Simulation summary

Formula	Space group	Case	Method	Remark	Result
Hf2PtAl	Pmmm	-	r2SCAN	-	density of states within about 0.4 eV of the Fermi level 0.750 states/eV per atom
tetragonal Ir1 Ni1	#123	1:1 superlattice	rSCAN	-	volume 12.4 Å³/atom
platinum diselenide (PtSe₂)	-	sheet	HSE06@PBE	-	calculated smallest direct gap 2.174 eV
BiSbSTe2	-	sheet	PBE+D3	-	calculated smallest direct gap 1.171 eV
orthorhombic Co1 Fe2 Mn1 Ni2 Pd2	#47	2:2 superlattice	LDA (VWN)	-	density of states within about 0.4 eV of the Fermi level 1.101 states/eV per atom; spin polarisation near the Fermi level -15.22 %; largest spin moment on one atom 2.810 μB
ZrN	P63/mmc	-	PBE	-	density of states within about 0.4 eV of the Fermi level 0.273 states/eV per atom
orthorhombic As1 Ga1 In1 P1	#25	-	PBEsol	doubtful: the gap is so narrow that the bands may be inverted	mean electron effective mass 0.03 m_e
As1 Bi1 Se2 Te1	-	sheet, parallel bilayer, Te-on-Se stacking	HSEsol	doubtful	ionization energy 6.10 eV
monoclinic H2 La1 O4 Y1	#6	1:1 superlattice	PBE	-	mean electron effective mass 0.52 m_e
rhombohedral O6 Pb1 Ru1 Sn1 Zr1	#160	2:2 superlattice	MACE-MPA-0 (machine-learned potential)	-	formation energy -1.82 eV/atom
Sb2SeTe2	-	sheet, two layers, turned 180°, Se over a deeper Te	HSE06@PBE	-	calculated smallest direct gap 0.679 eV
Rb4KNaAu2O2	P4/mmm	1 + 1 superlattice	HSE06@PBE	-	calculated band gap 1.72 eV
Mo1 S1 Te1	-	sheet, double layer, interlayer rotation 180°, S at the Te top site	r2SCAN+rVV10	doubtful	ionization energy 3.36 eV
monoclinic Ag1 In1	#12	-	PBEsol	-	formation energy 0.01 eV/atom
tetragonal Bi1 Ca1 La1	#139	1:1 superlattice	PET-OMAD-S (machine-learned potential)	-	elastic constant C11 51.59 GPa; elastic constant C12 35.87 GPa; elastic constant C13 26.00 GPa; elastic constant C33 79.21 GPa; elastic constant C44 -22.80 GPa; highest zone-centre vibration of the computed cell 207.9 cm⁻¹
bismuth triselenide (Bi₂Se₃)	-	sheet, parallel-stacked bilayer with Se directly above non-interfacial Se	PBE+D4	-	electron affinity 5.07 eV